{"compound": "β-Si3N4(0001) with 6.0 NH2 and 6.0 NH per nm²", "system": "reaction N-H* + Cu(dmap)2 → N-Cu(dmap)* + Hdmap (first ligand exchange; dmap = 1-dimethylamino-2-propoxo), 1.50 nm² cell", "method": "r²SCAN+rVV10", "H-O distance at the transition state (a bond that the reaction forms) [Å]": 1.15, "Cu-N distance at the transition state (a bond that the reaction forms) [Å]": 2.01, "N-H distance at the transition state (a bond that the reaction breaks) [Å]": 1.39, "Cu-O distance at the transition state (a bond that the reaction breaks) [Å]": 2.04, "Cu-N distance at the transition state (a bond that the reaction breaks) [Å]": 2.57, "lower bound on the transition state's imaginary frequency [cm-1]": 735}
{"compound": "hydroxylated (001) surface of anatase TiO₂, bearing 4.7 terminal OH groups per square nanometre", "system": "reaction OH* + NH3 → NH2* + H2O (surface group's replacement), 1.28 nm² surface cell", "method": "r²SCAN+rVV10", "H-O distance at the transition state (a bond that the reaction forms) [Å]": 1.01, "Ti-N distance at the transition state (a bond that the reaction forms) [Å]": 1.94, "N-H distance at the transition state (a bond that the reaction breaks) [Å]": 1.72, "Ti-O distance at the transition state (a bond that the reaction breaks) [Å]": 2.47, "lower bound on the transition state's imaginary frequency [cm-1]": 129}